Calculations on tungsten replacing hafnium adjacent to tin replacing hafnium in monoclinic hafnia (charge 0, spin 1, about C1 symmetry, nucleus: Hf with 7 O at 2.05 to 2.25 Å, 3.42 Å from the atom with the most spin) with PBEsol on HSE06 geometries (remark: hardly checked against measurements for such a metal; the isotropic part lacks core polarization) yield an isotropic ¹⁷⁷Hf hyperfine coupling a of 9.64 MHz and an axial ¹⁷⁷Hf hyperfine coupling b (A∥ = a + 2b) of 0.33 MHz.